Computed values

Compound	Space group	Case	Method	Remark	Result
monoclinic GaAlP2	#12	-	r²SCAN	-	shortest Ga–neighbor distance in the first coordination shell 2.389 angstrom; longest Ga–neighbour distance in the first coordination sphere 2.514 angstrom
monoclinic In3GaSeS3	#6	-	HSE06	-	shortest Ga–neighbor distance in the first coordination shell 2.330 angstrom; longest Ga–neighbour distance in the first coordination sphere 2.675 angstrom
tetragonal RbLiGa2S4	#82	biaxially strained by +3% in the (100) plane	HSE06	doubtful: two programs disagree under PBEsol	shortest Ga–neighbor distance in the first coordination shell 2.285 angstrom
monoclinic GaIn3As4	#10	-	r²SCAN	-	shortest Ga–neighbor distance in the first coordination shell 2.718 angstrom; longest Ga–neighbour distance in the first coordination sphere 2.758 angstrom
monoclinic LiCuGa2Se2S2	#5	biaxially strained by +2.4% in the (010) plane	HSE06	doubtful: two programs disagree under PBEsol	shortest Ga–neighbor distance in the first coordination shell 2.306 angstrom
monoclinic In3GaP2Sb2	#5	-	r²SCAN	-	shortest Ga–neighbor distance in the first coordination shell 2.392 angstrom; longest Ga–neighbour distance in the first coordination sphere 2.660 angstrom
monoclinic GaAl2N2P	#8	-	r²SCAN	-	shortest Ga–neighbor distance in the first coordination shell 1.991 angstrom; longest Ga–neighbour distance in the first coordination sphere 2.020 angstrom
monoclinic Ga2O3	-	-	r²SCAN	-	shortest Ga–neighbor distance in the first coordination shell 1.839 angstrom; longest Ga–neighbour distance in the first coordination sphere 2.077 angstrom